Sr3As2P (P-62m) by r²SCAN → orientationally averaged effective hole mass (harmonic average) 0.586 m₀
Cs2SrSn2Se4 (C2/m) by SG4 → orientationally averaged effective hole mass (harmonic average) 0.526 m₀